- gas-phase abstraction reaction of TiBr₄ with SiCl₃ to give TiBr₃ and SiBrCl₃: collision theory for hard spheres 5 Å across (remark: not checked against measurements; no saddle was found, and the real rate may be far lower; a second search found a slower path, over a saddle) log10 k∞ at 100 °C (upper limit, k∞ in cm³ molecule⁻¹ s⁻¹) -9.7, log10 k∞ at 200 °C (upper limit, k∞ in cm³ molecule⁻¹ s⁻¹) -9.6, log10 k∞ at 300 °C (upper limit, k∞ in cm³ molecule⁻¹ s⁻¹) -9.6, log10 k∞ at 400 °C (upper limit, k∞ in cm³ molecule⁻¹ s⁻¹) -9.5
- LaPd2Ga (Pnma), r2SCAN structure, axes c < b < a: r²SCAN with spin–orbit coupling + Boltzmann transport with a constant relaxation time (remark: the same calculation in r2SCAN missed its lab check on Hall coefficients for a constant mean free path; a component's sign depends on the scattering that is assumed) ordinary RH (B ∥ a, B → 0, 295 K) 7.25 ×10⁻¹⁰ m³/C, ordinary RH at 295 K (H ∥ b, low-field limit, negative if electron-like) 1.48 ×10⁻¹⁰ m³/C, ordinary Hall resistivity per unit field ρH/B at 295 K for weak B along c (negative for electron-like conduction) 5.15 ×10⁻¹⁰ m³/C, direction-averaged ordinary low-field Hall coefficient RH at 295 K (negative for electrons) 4.63 ×10⁻¹⁰ m³/C